We ran r2SCAN on orthorhombic Ta6W5Mn (space group Immm) and found that its volume per atom is 16.6 Å³ per atom. We ran r2SCAN on rhombohedral Sc4Pd3Pt (space group R-3m) and found that its volume per atom is 17.8 Å³ per atom.